DFT results

SrCaMgTeO6 (Pc) by r2SCAN meta-GGA -> modulus of rigidity 79 GPa, modulus of elasticity 199 GPa
orthorhombic BaTe2O6 (#63) by GGA-PBEsol -> surface energy weighted by Wulff facet area fractions 0.624 J/m2, proportion of the equilibrium particle surface occupied by the dominant facet type 37 %, Wulff shape flatness 1.05, elongation of the Wulff polyhedron 1.25, equilibrium crystal shape (ECS) sphericity Ψ 0.92, E_form (5 nm NP) -1.529 eV/atom
orthorhombic CaTm2O4 (#63) by HSE06 hybrid DFT (remark: 4f levels left out) -> calculated electronic band gap 4.9 eV
spinel magnesium orthogermanate (100) surface, atoms: as cut by r2SCAN meta-GGA -> IE (semilocal DFT) 7.49 eV, electron affinity χ from a semilocal functional 3.37 eV
TiNb2C2 (C2/c), dilute H solute by r2SCAN meta-GGA -> enthalpy of solution of H substituting for C 0.34 eV, solution energy of H on the C site at saturation 1.24 eV, relaxation volume of H on the C site -3.0 Å3
rhombohedral Mg8O7(O2) (#166) by r2SCAN meta-GGA -> ρ_calc 3.47 g/cm^3, atomization energy per atom 4.95 eV/atom
CsSc(SeO3)2 (Pnma) by r²SCAN+rVV10 -> compression modulus 36 GPa
monoclinic Hf2Co3Ni4 (#12) by r2SCAN meta-GGA -> volume per atom 13 A^3/atom